With optPBE-vdW, we obtain for TiNiGe in P-62m (-1.6% isotropic strain within the (10-10) plane) a density of electronic states g(E) within roughly 0.2 eV on either side of the Fermi level of 0.643 states/eV per atom, a ΔE vs. the undeformed cell of 5.581 meV per atom and a mean biaxial stress (tension positive) of -4.068 GPa.
With hybrid DFT (HSE06), we obtain for Mg5Y in Cmmm a density of electronic states g(E) within roughly 0.2 eV on either side of the Fermi level of 0.457 states/eV per atom.
Calculations on WPd8 in I4/mmm (strained +1.2% in shear between [100] and [001]) with DFT (r2SCAN) yield a density of electronic states g(E) within roughly 0.2 eV on either side of the Fermi level of 0.700 states/eV per atom, a ΔE vs. the undeformed cell of 0.678 meV per atom and a shear stress τ of 1.216 GPa.
Calculations on Ru2CuNiAl4 in P4mm with DFT (LDA) yield a density of electronic states g(E) within roughly 0.2 eV on either side of the Fermi level of 0.541 states/eV per atom.
Calculations on TiAl3-type Pd3In in I4/mmm (-2% biaxial strain in the (001) plane) with DFT (PBEsol) yield a density of electronic states g(E) within roughly 0.2 eV on either side of the Fermi level of 0.527 states/eV per atom, a ⟨vF⟩ of 5.347 10⁵ m/s, a ΔE vs. the undeformed cell of 5.535 meV per atom and a mean biaxial stress (tension positive) of -2.622 GPa.
Calculations on Cs4PtO4 in C2/m (-3% biaxial strain in the (001) plane) with BLYP yield a density of electronic states g(E) within roughly 0.2 eV on either side of the Fermi level of 1.241 states/eV per atom.
Calculations on CuOF in C2/m with rVV10 yield a density of electronic states g(E) within roughly 0.2 eV on either side of the Fermi level of 0.450 states/eV per atom, a spin polarisation near the Fermi level of -10.24 % and a largest atomic spin magnetic moment of 0.368 μ_B.
With LDA+SOC, we obtain for MoNi4 in I4/m a density of electronic states g(E) within roughly 0.2 eV on either side of the Fermi level of 1.023 states/eV per atom.
With hybrid DFT (HSE06), we obtain for Sc5BiSe4 in Immm (-0.5% isotropic strain within the (001) plane) a density of electronic states g(E) within roughly 0.2 eV on either side of the Fermi level of 0.464 states/eV per atom.
With SCAN, we obtain for C40 TaSi2 in P6422 (+1.5% biaxial strain in the (0001) plane) a density of electronic states g(E) within roughly 0.2 eV on either side of the Fermi level of 0.326 states/eV per atom.
Calculations on HoFe3Cu2 in P6/mmm with MVS yield a density of electronic states g(E) within roughly 0.2 eV on either side of the Fermi level of 0.939 states/eV per atom, a spin polarisation near the Fermi level of -61.63 % and a largest atomic spin magnetic moment of 3.739 μ_B.
Calculations on AgInGa5 in P4/mmm (+1.2% biaxial strain in the (110) plane) with HSEsol+SOC yield a density of electronic states g(E) within roughly 0.2 eV on either side of the Fermi level of 0.254 states/eV per atom and a mean biaxial stress (tension positive) of 0.425 GPa.
Calculations on ZrS in F-43m with DFT (LDA) yield a density of electronic states g(E) within roughly 0.2 eV on either side of the Fermi level of 1.035 states/eV per atom, a ⟨vF⟩ of 3.404 10⁵ m/s and an energy relative to the P4/nmm phase of 612.3 meV per atom.
Calculations on Nb2Ir2In in P4/mbm (cell parameters taken from Nb2Co2In) with DFT (PBEsol) yield a density of electronic states g(E) within roughly 0.2 eV on either side of the Fermi level of 0.565 states/eV per atom.
Calculations on GaSn in P-6m2 with MS2 yield a density of electronic states g(E) within roughly 0.2 eV on either side of the Fermi level of 0.492 states/eV per atom.
Calculations on Mo3Rh in Pm-3n with hybrid DFT (HSE06) yield a density of electronic states g(E) within roughly 0.2 eV on either side of the Fermi level of 0.742 states/eV per atom.